NbVAu2 [P4/mmm] (+1.5% biaxial strain in the (110) plane, other dimensions held) was studied in HSE03, where its density of states within about 0.2 eV of the Fermi level equals 0.741 states/eV per atom, its mean Fermi velocity equals 4.060 10⁵ m/s, its energy relative to the unstrained cell equals 8.143 meV/atom and its mean in-plane stress, positive in tension equals 5.468 GPa.

GeSc4STe6 [P-3m1, No. 164] was studied in PET-OMat-S (machine-learned potential) (remark: doubtful: it includes the strain energy of another functional's geometry), where its formation energy equals -1.06 eV per atom.

CsTiO6Cl [P312] was studied in hybrid DFT (HSE06), where its theoretical smallest direct gap equals 3.162 eV.

Within DFT-PBEsol, BaMg4Ga2Pb [P4/mmm] is found to have a volume of 25.6 Å³ per atom.

Within GW (G0W0@r²SCAN), Mg2CdO3 [P-3m1, No. 164] (at 2 GPa) is found to have a theoretical smallest direct gap of 4.257 eV.

Within PET-OMat-S (machine-learned potential), Ti2Pt2TlSb [I-42d, No. 122] is found to have a bulk modulus of 135 GPa.

Within DFT-PBEsol, chalcopyrite magnesium silicon arsenide [I-42d, No. 122] (-3% biaxial strain in the (110) plane) (remark: without LO-TO splitting) is found to have a highest zone-center phonon of 407 cm⁻¹.

Al3PAs2 [P3m1, No. 156] was studied in DFT (r2SCAN), where its formation energy equals -0.66 eV per atom.

In4As2NP [Cm] (+2% uniaxial strain along [001]) was studied in DFT-PBEsol, where its lowest optical phonon at the zone centre (negative if imaginary) equals 32.77 cm⁻¹.

Within DD-PBE0, BaCaMgTe3 [Cmcm, No. 63] is found to have a theoretical band gap of 2.50 eV.

Within DFT (LDA), Mg2BeHgZn2Te4S2 [P1] is found to have a theoretical band gap of 1.09 eV.

Within SevenNet-0 (machine-learned potential), sodium tetrathiotantalate [I-42m, No. 121] is found to have a shear modulus (Hill average) of 5.30 GPa, a Young's modulus (Hill average) of 14.73 GPa, an elastic constant C11 of 27.17 GPa, an elastic constant C12 of 17.77 GPa, an elastic constant C13 of 19.75 GPa and an elastic constant C33 of 32.31 GPa.

Within DFT (r2SCAN), AuCuAg [P3m1, No. 156] is found to have a formation energy of 0.04 eV per atom.

Within PET-MAD-S 1.6+D3(BJ) (machine-learned potential), H6O2ICl [R3m, No. 160] (-3% biaxial strain in the (0001) plane) is found to have a volume of 13.6 Å³ per atom.

Within PET-OMat-S (machine-learned potential), WRu4Al3 [P4/mmm, No. 123] is found to have a bulk modulus of 228 GPa.

Within DFT (LDA), ScZrRu2 [P4/mmm, No. 123] is found to have a formation energy of -0.65 eV per atom.

Within DFT-PBEsol, Cu4Cd2SiGeS8 [Pm, No. 6] (remark: doubtful) is found to have a static dielectric constant of 10.9.

Within PBEsol+U, ordered ZnS0.25Te0.75 [P3m1, No. 156] is found to have an electron effective mass of 0.15 electron masses.

Within TM, Hf4ZnCu [P4/mmm, No. 123] is found to have a density of states within about 0.2 eV of the Fermi level of 0.674 states/eV per atom.

LaSb2B2N [I4/mmm, No. 139] was studied in PET-OMAD-S (machine-learned potential), where its formation energy equals -0.09 eV per atom.

Within DFT (r2SCAN), ScTiCo2 [Cmmm, No. 65] (remark: doubtful: two programs disagree under PBEsol) is found to have a density of states within about 0.4 eV of the Fermi level of 0.395 states/eV per atom.

Within DFT-PBEsol, Zr2W2C3 [Imm2, No. 44] (on the lattice of Ti2W2C3) is found to have a theoretical band gap of 0.00 eV.

ScAl5N6 [P3m1] was studied in DFT (r2SCAN), where its hole mass (harmonic mean over directions) equals 1.441 m_e.

WAg5 [R32, No. 155] was studied in DFT (r2SCAN) (remark: doubtful: the cells may be in different spin or electronic states, so their differences needn't come from the stated change), where its resistivity times mean free path, ρλ (along c) equals 10.37 10⁻¹⁶ Ω m².